Computed values

| formula | space group | system | functional | remark | maximum zone-center phonon frequency (no LO-TO splitting) [cm-1] |
|---|---|---|---|---|---|
| ordered PbSe0.2Te0.8 | R3m | - | PET-OMat-S (machine-learned potential) | doubtful: it relaxed to a cell whose proportions differ from the given one's by over 8%; without LO-TO splitting | 135 |
| As2SnSe5 | P1 | lattice parameters set to Sb2SnSe5 values | rVV10 | without LO-TO splitting | 248 |
| RbK3Na4S4 | I4mm | +1.8% [100]/[001] shear strain | DFT (r2SCAN) | without LO-TO splitting | 244 |
| scandium oxysulphide | C2/c | - | SevenNet-l3i5 (machine-learned potential) | without LO-TO splitting | 562 |